Calculations on orthorhombic C4H10AuO2PSe2 (Iba2, no. 45) with r2SCAN+rVV10 yield a rigidity modulus of 6.9 GPa, a modulus of elasticity in tension of 17.6 GPa, a Poisson's coefficient ν of 0.27, a crystal density of 3.38 g/cm³, a bulk modulus B of 12.7 GPa and a universal elastic anisotropy (AU) of 0.34.
Calculations on C12H12B2N4 (P21/c) with r2SCAN+rVV10 yield a hole effective mass at 4° from the a* axis of 6.5 mₑ and a hole effective mass mh* at 4° from [001] of 30 mₑ.